DFT results

- Rb2Sr2NpS6 (space group C2/m): r²SCAN+rVV10 calculated band gap 1.28 eV
- KTb(CO3)2 (space group C2/c, #15): HSE06 hybrid DFT (remark: 4f levels left out) calculated band gap 6.20 eV
- TaNi6Al (space group P63/mmc): r2SCAN meta-GGA calculated band gap 0.00 eV
- InCrF5 (indium chromium fluoride) (space group Immm, #71): HSE06 hybrid DFT calculated band gap 3.23 eV
- Cs2AgGaF6 (cesium silver gallium fluoride) (space group Fm-3m, #225): r2SCAN meta-GGA calculated band gap 3.42 eV
- YPt3P (yttrium platinum phosphide) (space group P4mm, #99): HSE06 hybrid DFT calculated band gap 0.00 eV
- Ca2AlTiO6 (calcium aluminum titanium oxide) (space group P21/c, #14): HSE06 hybrid DFT calculated band gap 0.00 eV
- La2P4O13 (space group C2/c): HSE06 hybrid DFT calculated band gap 7.24 eV
- C6H10N4O6 (space group C2/c, #15): HSE06 hybrid DFT calculated band gap 5.11 eV
- LiCr2PaO8 (space group I-4m2): HSE06 hybrid DFT calculated band gap 2.29 eV
- Li3Sr2TaN4 (lithium strontium tantalum nitride) (space group Pnnm, #58): r2SCAN meta-GGA calculated band gap 2.55 eV
- C12H14CdN4O7S (space group Cc, #9): HSE06 hybrid DFT calculated band gap 3.52 eV
- Sr2AuAs (strontium gold arsenide) (space group Amm2, #38): HSE06 hybrid DFT calculated band gap 0.12 eV
- Cs3Bi2P3S12 (space group P21/c): r²SCAN+rVV10 calculated band gap 2.20 eV
- Sr2Ca2Cu3GaO9 (space group Ima2, #46): HSE06 hybrid DFT calculated band gap 0.00 eV
- NaNpF6 (sodium neptunium fluoride) (space group Fm-3m, #225): r²SCAN+U calculated band gap 2.05 eV
- Cu3In3SiSe8 (space group P-4): HSE06 hybrid DFT calculated band gap 1.43 eV
- ZrPtAuIn intermetallic (space group F-43m, #216): HSE06 hybrid DFT calculated band gap 0.00 eV
- Ba6AsSe2Cl3 (space group C2/m, #12): HSE06 hybrid DFT calculated band gap 0.00 eV
- LiAmTiO4 (lithium americium titanium oxide) (space group P4/nmm, #129): HSE06 hybrid DFT calculated band gap 1.89 eV
- Sc2CO (space group C2/c, #15): r2SCAN meta-GGA calculated band gap 0.00 eV
- Fr3RbTe2 (francium rubidium telluride) (space group P-4m2, #115): HSE06 hybrid DFT calculated band gap 2.12 eV
- LaIr3Pd2 intermetallic (space group P6/mmm, #191): HSE06 hybrid DFT calculated band gap 0.00 eV
- glaserite-type K3LuV2O8: HSE06 hybrid DFT calculated band gap 5.00 eV